BaGa4 in #139; r²SCAN-L (remark: doubtful); density of electronic states g(E) within roughly 0.4 eV on either side of the Fermi level 0.259 states/eV per atom
ordered Cd0.25Zn0.75S0.75Se0.25(010) in #8, 9.8 Å film; MS-PBEl; ionization potential 6.0 eV
LaZr2Ga2 in #139, neutral Ga-on-Zr antisite defect, 25-atom cell; r²SCAN; density of electronic states g(E) within roughly 0.4 eV on either side of the Fermi level 0.942 states/eV per atom
ordered Sn0.5Ge1.5SiN4 in #166, neutral Sn-site vacancy, 56-atom cell; DSH (remark: doubtful); theoretical largest energy gap near the Fermi level 0.814 eV; theoretical gap between the highest occupied and lowest unoccupied levels 0.000 eV
WInO4 in #88; EV93; density of electronic states g(E) within roughly 0.4 eV on either side of the Fermi level 0.401 states/eV per atom
LuAg2O4 in #88; SevenNet-0 (machine-learned potential); average volume per atom 12 Å³/atom
Zr3TiNi4Ge4 in P-43m; GGA-PBEsol; enthalpy of formation -0.8 eV/atom
RhAg2F8(100) in #12, 4.8 Å film; GGA-PBEsol; specific surface energy 0.2 J m⁻²
SrHN in Pnma, (010) surface, 5.8 Å film; HSE (remark: doubtful: it includes the strain energy of another functional's geometry); specific surface energy 0.9 J m⁻²
Al6PAs5 in #8; GGA-PBEsol; shortest interatomic distance d_min 2.387 Å
Ti3TaNb(110) in #12, 12.8 Å film; GGA-PBEsol; vacuum work function 3.7 eV
Ga4NP2Sb(11-20) in #156, 7.6 Å film; r²SCAN; electron affinity χ 4.0 eV
Bi3SbTe6 in P21/m; HISS; conduction-band effective mass 0.18 m_e
SrMg2WN4 in #31, neutral N-site vacancy (3-fold site), 32-atom cell, from the pure elements; PET-OMat-S (machine-learned potential) (remark: doubtful: a label or description may not fit the structure that was computed); E_f 3.1 eV
Pt8PdAl2 in #12; GGA-PBEsol; enthalpy of formation -0.5 eV/atom
Mg2YPd(001) in #63, 4.1 Å film; HSE (remark: doubtful: it includes the strain energy of another functional's geometry); specific surface energy 1.0 J m⁻²
MoSi2-type Ti2Pd in I4/mmm, V substituting for Ti, 25% V; r²SCAN-L; density of electronic states g(E) within roughly 0.4 eV on either side of the Fermi level 1.037 states/eV per atom
Sc3TiN4 in Cmmm, H substituting for N (next to 5 Sc and 1 Ti), 1 in 16; GGA-PBEsol; density of electronic states g(E) within roughly 0.4 eV on either side of the Fermi level 0.233 states/eV per atom
BaCoO3 (barium cobaltite) in #63, (010) slab, 9.6 Å film; HISS (remark: doubtful: it includes the strain energy of another functional's geometry); specific surface energy 0.6 J m⁻²
Nb2WTiC4(11-20) in #160, 4.6 Å film; HSE (remark: doubtful: it includes the strain energy of another functional's geometry); specific surface energy 3.4 J m⁻²
ordered Hf0.5Ti1.5C in #164, neutral Ti-site vacancy, 36-atom cell, from the pure elements; r²SCAN+SOC (remark: doubtful: it includes the strain energy of another functional's geometry); E_f 4.5 eV
MgIn8 in #139, Zn-on-Mg substitution, 1 in 4; GGA-PBEsol (remark: doubtful); density of electronic states g(E) within roughly 0.4 eV on either side of the Fermi level 0.463 states/eV per atom
KZnSb(11-20) in #194, 6.7 Å film; r²SCAN; specific surface energy 0.5 J m⁻²
ordered In0.5Ga0.5P(010) in #26, 13.9 Å film; GGA-PBEsol; specific surface energy 0.7 J m⁻²